Compound, System, Theory, Remark, Hirshfeld charge of the reacting Si atom (at the transition state) [e], Hirshfeld charge of the reacting F atom (at the transition state) [e], Hirshfeld charge of the reacting H atom (at the transition state) [e]
amorphous Si3N4 with 4.3 NH2 and 4.3 NH per nm², "etch step (*N)3SiF + HF(g) → (*N)2SiF2 + *NH (HF breaking the Si-N back bond), at the Si that starts bonded to F at 1.60, N at 1.73, N at 1.76 and N at 1.78 Å, whose 1.78 Å bond breaks, 1.16 nm² cell", r2SCAN+rVV10, "one patch of a glass that a learned potential made; one site of one small amorphous model; the surface is metastable, as it has a lower form", 0.52, -0.24, 0.07